DFT results

Task: estimate the HSE06 hybrid DFT result for a (010)-oriented Sr₂Ga₂Ge surface in C2/m (8.4 Å thick).
Answer: work function Φ 3.33 eV

Q: What does DFT-LDA give for a (100)-oriented film of IrB (iridium monoboride) (roughly 8 angstroms thick)?
A: The work function Φ is 5.46 eV.